First-principles data

IrO2 (space group P42/mnm), Zn-for-O substitution (Zn_O) by DFT (r2SCAN) → partial charge on zinc from Bader analysis 0.86 e, Zn magnetic moment 0 μ_B, defect relaxation volume 7.2 Å3, shortest zinc-oxygen distance 1.96 Å, shortest zinc-iridium distance 2.33 Å
In2O3 (amorphous), In atom (bonded to 5 O; to 6 O without the defect; 2.31 Å from the defect) at an O vacancy (charge +2; the missing O was bonded to 3 In; nearest metals In at 2.3 Å, In at 2.4 Å, In at 3.3 Å, In at 3.4 Å and In at 4.0 Å) by LAK on r2SCAN geometries (remark: such values missed their lab check, which had only other elements; a learned potential made the glass; includes a lasting rearrangement of the glass; the sign means little, as η is near 1) → nuclear quadrupole interaction constant C_Q(¹¹⁵In) 212 MHz